Simulation summary

[optB88-vdW//rev-vdW-DF2] an adlayer of PF3 on Al/Ni-terminated NiAl(110), 0.94 nm² cell (remark: not checked against measurements): mean energy of adsorption per adsorbed species at 1.1 nm⁻² (more negative = stronger binding, zero = unbound) = -1.01 eV, mean energy of adsorption per adsorbed species at 2.1 nm⁻² (more negative = stronger binding, zero = unbound) = -1.03 eV, mean energy of adsorption per adsorbed species at 3.2 nm⁻² (more negative = stronger binding, zero = unbound) = -1.04 eV, mean energy of adsorption per adsorbed species at 4.3 nm⁻² (more negative = stronger binding, zero = unbound) = -1.05 eV, mean energy of adsorption per adsorbed species at 5.3 nm⁻² (more negative = stronger binding, zero = unbound) = -0.82 eV
[RPBE//rev-vdW-DF2] an adlayer of cod on Ir(111), 1.03 nm² cell, cod: 1,5-cyclooctadiene (remark: not checked against measurements): mean energy of adsorption per adsorbed species at 1.0 nm⁻² (more negative = stronger binding, zero = unbound) = 0.05 eV, mean energy of adsorption per adsorbed species at 1.9 nm⁻² (more negative = stronger binding, zero = unbound) = 0.11 eV, mean energy of adsorption per adsorbed species at 2.9 nm⁻² (more negative = stronger binding, zero = unbound) = -0.07 eV, mean energy of adsorption per adsorbed species at 3.9 nm⁻² (more negative = stronger binding, zero = unbound) = 0.81 eV
[r²SCAN+rVV10//rev-vdW-DF2] NO adlayer on the Sc/Si-terminated ScSi(010) surface (c < a < b), supercell area of 1.16 nm² (remark: not checked against measurements; the surface itself rearranges; at best metastable in rev-vdW-DF2; the program warned about an electronic state; may be far too high, as forms that rebuild the surface were set aside): mean energy of adsorption per adsorbed species at 8.6 nm⁻² (more negative = stronger binding, zero = unbound) = -3.43 eV
[r²SCAN+rVV10//rev-vdW-DF2] an adlayer of tmeda on Ni-terminated δ-Ni2Si(100) (axes b < a < c), 1.57 nm² cell, tmeda: tetramethylethylenediamine (remark: not checked against measurements): mean energy of adsorption per adsorbed species at 0.6 nm⁻² (more negative = stronger binding, zero = unbound) = -2.88 eV, mean energy of adsorption per adsorbed species at 1.3 nm⁻² (more negative = stronger binding, zero = unbound) = -2.74 eV, mean energy of adsorption per adsorbed species at 1.9 nm⁻² (more negative = stronger binding, zero = unbound) = -1.93 eV, mean energy of adsorption per adsorbed species at 2.5 nm⁻² (more negative = stronger binding, zero = unbound) = -1.55 eV
[RPBE//rev-vdW-DF2] overlayer of C₆H₆ on Si-terminated C49-TiSi₂(021) (a < c < b setting), supercell area of 1.9 nm² (remark: not checked against measurements): mean energy of adsorption per adsorbed species at 0.5 nm⁻² (more negative = stronger binding, zero = unbound) = 0.18 eV, mean energy of adsorption per adsorbed species at 1.1 nm⁻² (more negative = stronger binding, zero = unbound) = 0.18 eV, mean energy of adsorption per adsorbed species at 1.6 nm⁻² (more negative = stronger binding, zero = unbound) = 0.20 eV, mean energy of adsorption per adsorbed species at 2.1 nm⁻² (more negative = stronger binding, zero = unbound) = 0.20 eV
[r²SCAN+rVV10//rev-vdW-DF2] Si-terminated TaSi₂(101̄2) with an adlayer of NH₃, supercell area of 1.53 nm² (remark: not checked against measurements): mean energy of adsorption per adsorbed species at 0.7 nm⁻² (more negative = stronger binding, zero = unbound) = -0.98 eV, mean energy of adsorption per adsorbed species at 2.6 nm⁻² (more negative = stronger binding, zero = unbound) = -0.77 eV, mean energy of adsorption per adsorbed species at 3.9 nm⁻² (more negative = stronger binding, zero = unbound) = -0.64 eV, mean energy of adsorption per adsorbed species at 4.6 nm⁻² (more negative = stronger binding, zero = unbound) = -0.56 eV, mean energy of adsorption per adsorbed species at 5.2 nm⁻² (more negative = stronger binding, zero = unbound) = -0.48 eV
[optB88-vdW//rev-vdW-DF2] molecularly adsorbed ethylbenzene layer on molybdenum (111), 1.55 nm² cell, PhEt: ethylbenzene (remark: not checked against measurements): mean energy of adsorption per adsorbed species at 0.6 nm⁻² (more negative = stronger binding, zero = unbound) = -1.87 eV, mean energy of adsorption per adsorbed species at 1.9 nm⁻² (more negative = stronger binding, zero = unbound) = -2.02 eV, mean energy of adsorption per adsorbed species at 2.6 nm⁻² (more negative = stronger binding, zero = unbound) = -1.56 eV, mean energy of adsorption per adsorbed species at 3.9 nm⁻² (more negative = stronger binding, zero = unbound) = -1.09 eV
[r²SCAN+rVV10//rev-vdW-DF2] adlayer of cod on Al-terminated θ-CuAl2(001), 1.46 nm² cell, cod: 1,5-cyclooctadiene (remark: not checked against measurements): mean energy of adsorption per adsorbed species at 0.7 nm⁻² (more negative = stronger binding, zero = unbound) = -1.48 eV, mean energy of adsorption per adsorbed species at 2.7 nm⁻² (more negative = stronger binding, zero = unbound) = -1.61 eV
[r²SCAN+rVV10//rev-vdW-DF2] an adlayer of PhEt on Ru(0001), 1.02 nm² cell, PhEt: ethylbenzene (remark: not checked against measurements): mean energy of adsorption per adsorbed species at 1.0 nm⁻² (more negative = stronger binding, zero = unbound) = -3.04 eV, mean energy of adsorption per adsorbed species at 2.0 nm⁻² (more negative = stronger binding, zero = unbound) = -2.55 eV, mean energy of adsorption per adsorbed species at 2.9 nm⁻² (more negative = stronger binding, zero = unbound) = -1.84 eV
[optB88-vdW//rev-vdW-DF2] an adlayer of CO on W(110), 1.14 nm² cell (remark: a forced packing, past saturation): mean energy of adsorption per adsorbed species at 17.6 nm⁻² (more negative = stronger binding, zero = unbound) = -1.01 eV
[RPBE//rev-vdW-DF2] Si-terminated CoSi₂(111) with an adlayer of PF₃, supercell area of 1.12 nm² (remark: not checked against measurements; at best metastable in rev-vdW-DF2): mean energy of adsorption per adsorbed species at 5.4 nm⁻² (more negative = stronger binding, zero = unbound) = 0.33 eV
[optB88-vdW//rev-vdW-DF2] PF₃ adsorbed on Rh(111), supercell area of 1.01 nm² (remark: a forced packing, past saturation): mean energy of adsorption per adsorbed species at 7.0 nm⁻² (more negative = stronger binding, zero = unbound) = -1.10 eV